First-principles data

SiO₂(101) (α-cristobalite, single SiOH: 4.9 nm⁻²), C atom (bonded to 2 H, O and C; one of 4 alike) of intact adsorbed Ti(OEt)4, surface coverage 0.61 nm⁻²
functional: PBEsol ΔSCF on r²SCAN+rVV10 geometries
remark: not checked against measurements
core-level C 1s binding-energy shift (relative to C bonded to 2 H, O and C in gaseous Ti(OEt)4): -0.50 eV